First-principles data

When Rb2SrZn2Se2S2 (Cm) is calculated with DFT (PBEsol), the formation energy is -1.21 eV/atom. We ran SCAN+rVV10 on a sheet of HfS2Br2 (C2/m) (1 layer) and found that its formation energy is -1.40 eV/atom. We ran DFT (PBEsol) on NaCd₄P₃ (R3̄m) and found that its formation energy is -0.15 eV/atom. When Ta₅Mo₄ (I4/mmm) is calculated with mBEEF (remark: doubtful: it includes the strain energy of another functional's geometry), the formation energy is -0.16 eV/atom.